DFT results

* a-InGaO (In:Ga = 2:1), In atom (bonded to 5 O at 2.03 to 2.31 Å), non-defective cell, melt-quench realization 6: LAK on r2SCAN geometries (remark: such values missed their lab check, which had only other elements; a learned potential made the glass) ¹¹⁵In quadrupolar coupling constant C_Q -309 MHz